DFT results

formula, space group, system, functional, remark, result
Ru(C2H5)Cp adsorbed on Ru(10-15), -, -, optB88-vdW//rev-vdW-DF2, the same calculation in rev-vdW-DF2 missed its lab check, "formation energy, ΔE_form, using solid Ru, CH4 gas and H2 gas as references 4.64 eV"
InGaZnO4 with an amorphous structure, -, "O atom (bonded to 1 In, 1 Ga and 1 Zn; to 1 In, 1 Ga and 2 Zn without the defect; 2.58 Å from the defect) at an O vacancy holding one H (charge -1; as H on metal; the missing O was bonded to 3 In and 1 Zn; nearest metals In at 2.1 Å, Zn at 2.3 Å, In at 2.5 Å, In at 2.8 Å and Ga at 3.0 Å)", r²SCAN, "not checked against measurements; a learned potential made the glass; it may ionize in a larger cell; metals trap two of the electrons, and in HSE06 such forms are almost never as stable as charge +1; includes a lasting rearrangement of the glass; without the cell's charged background, about 0.2 eV higher per unit of positive charge; with the core hole its sign may differ", "ΔE_B(O 1s, initial state) with respect to the pristine-film O average -0.16 eV; initial-state oxygen 1s core-electron binding energy minus that of the same atom without the defect -0.25 eV"
α-cristobalite SiO2(101) slab bearing 4.9 single silanols (≡Si-OH) per square nanometer of surface, -, "band of the O-H stretch of weakly hydrogen-bonded OH bonded to Si (the higher in wavenumber of 2 such; 2 modes per cell) at the reacting site before the step O-HfCl3* + N2H4 → O-HfCl2(NHNH2)* + HCl (earlier: HfCl4 binds at O-H and loses Cl as HCl), 1.6 nm² per periodic cell", PBEsol, -, avg. bond length (stretching bonds) 0.978 Å
HfO2, Pca21, W on Hf's site, DD-RSH-CAM, a further charge may be stable, highest stable charge q 2 e; lowest value of q among the stable charge states -4 e
gas-phase dissociative ionization e⁻ + LaCp2 → LaCp + Cp⁺ + 2 e⁻, -, -, PBE0-D3(BJ)//ωB97X-D3(BJ), not checked against measurements; a ground state's spin is unsure, "E_th (thermochemical, 0 K) 12.42 eV"
surface reaction MoHF4(ads) + H(ads) → MoF4(ads) + H2(ads) on Mo(110), -, -, r2SCAN+rVV10//rev-vdW-DF2, "the same calculation in rev-vdW-DF2 missed its lab check; only an estimate, as no saddle converged", reaction barrier referenced to the separately adsorbed reactants 1.81 eV